Calculated properties

| Crystal | Symmetry | Case | Method | Remark | Result |
|---|---|---|---|---|---|
| Fe$_{5}$Ni | - | (010) slab, ≈15-Å-thick layer, film plane {110} in the underlying cubic frame | DFT-PBEsol | not the ground state; doubtful | work function 4.14 eV |
| HfMn$_{6}$Ge$_{6}$ | P6/mmm, #191 | V$_{\mathrm{Ge}}^{0}$ center (site 3 of 3), 39 atoms per supercell, pure elements as reference | DFT-r2SCAN | - | formation energy 2.18 eV |
| Nb$_{8}$NiPt$_{3}$ | I4mm, #107 | - | HISS | - | computed band gap 0.00 eV |
| Y$_{8}$P$_{4}$TeSe$_{3}$ | Imm2, #44 | - | DFT-PBEsol | - | formation energy -1.79 eV per atom |
| Ga$_{3}$P$_{2}$As | Cc, #9 | As$_{\mathrm{Ga}}^{0}$ center (site 2 of 3), 36 atoms per supercell, pure elements as reference | r²SCAN+D3(BJ) | - | formation energy 2.81 eV |
| Ba2IrGaN | P4/mmm | Sr substituting for Ba, 1 in 12 | rMS-RPBEl | doubtful: it includes the strain energy of another functional's geometry | substitution energy 0.05 eV |
| ScHfRhZn | F-43m, #216 | Fe$_{\mathrm{Rh}}$ center, 1 of 8 replaced | DFT-r2SCAN | - | lattice constant a 6.528 Å; mean distance from the doped site to its 8 nearest neighbours 2.777 Å; change in volume per atom -0.805 % |
| Ti$_{6}$CoCu(100) surface | I4/mmm, #139 | 4.2 Å slab | DFT-r2SCAN | - | surface energy 1.80 J/m² |
| Sc3NiGa2Al3 | P31m | Cd substituting for Ga, 1 in 6 | DFT-PBEsol | - | substitution energy 1.27 eV |
| TiV$_{2}$Sn | P4$_{2}$/mmc, #131 | neutral vanadium on the Ti site, 32 atoms per supercell, pure elements as reference | DFT-r2SCAN | - | formation energy 0.04 eV |
| In4PSb3 | R3m | neutral Sb vacancy (site 2 of 3), 32-atom cell, from the pure elements | DFT-r2SCAN | - | formation energy 2.42 eV |
| Cu2GeO3 | Cc | - | DFT-PBEsol | - | lowest optical phonon at the zone centre (negative if imaginary) 61.34 cm⁻¹ |